Simulation summary

[HSE06] Pb5Ga6O14 (#36): theoretical minimum direct energy gap = 2.98 eV
[r²SCAN] Al2(CN2)3 (C2/m): theoretical minimum direct energy gap = 3.40 eV
[HSE06] BiRhO3 (#63): theoretical minimum direct energy gap = 2.33 eV
[HSE06] In2TeSe (#160): theoretical minimum direct energy gap = 1.21 eV, theoretical SOC-corrected band gap = 1.10 eV, density = 5.12 g cm⁻³, decomposition energy ΔEd (compound minus competing phases) = 19 meV/atom